At the HSE06 hybrid DFT level, Rh2Al3 [P-3m1] shows a density of states N(E) averaged over approximately EF ± 0.2 eV of 0.486 states/eV per atom, a polycrystalline shear modulus in the Voigt-Reuss-Hill approximation of 52.03 GPa, a Young's modulus (Voigt–Reuss–Hill average) of 141.1 GPa, a c11 of 244.4 GPa, a c12 of 121.6 GPa and a c13 of 113.1 GPa.
According to rev-vdW-DF2, ZnTe [No. 166] has a mass per unit volume of 5.706 g cm⁻³, a mean nearest-neighbour distance of 2.670 angstrom, a cell parameter a of 4.307 angstrom, a c lattice constant of 20.97 angstrom and an average Zn-site bond length (4 nearest neighbors) of 2.706 angstrom. Experimentally, ZnTe (F-43m) has a density of 5.65 g/cm³.
At the MACE-MPA-0 (machine-learned potential) level, K5PtAgO2 [No. 123] shows a cell volume per atom of 30.4 Å3/atom.
According to PET-OMAD-S (machine-learned potential), Hf3TiN2 [No. 38] (under biaxial strain of -0.5% in the (001) plane) has a cell volume per atom of 14.2 Å3/atom.
According to MACE-MPA-0 (machine-learned potential), GdCu2O4 [No. 88] has a bulk elastic modulus of 149 GPa.
According to SevenNet-l3i5 (machine-learned potential), SrAuO2 [No. 123] has a polycrystalline shear modulus in the Voigt-Reuss-Hill approximation of 42.76 GPa, a Young's modulus (Voigt–Reuss–Hill average) of 112.6 GPa, a c11 of 269.6 GPa, a c12 of 122.9 GPa, a c13 of 34.72 GPa and a c33 of 116.6 GPa.
At the rVV10 level, NiV2Se6 [No. 12] shows a formation energy from the elements of -0.47 eV atom⁻¹.
At the DFT (PBEsol) level, CuFe4AlTe8 [No. 111] (remark: not the ground state) shows a mass per unit volume of 6.120 g cm⁻³, a mean nearest-neighbour distance of 2.504 angstrom, a cell parameter a of 5.607 angstrom, a c lattice constant of 11.52 angstrom and an average Fe-site bond length (4 nearest neighbors) of 2.493 angstrom.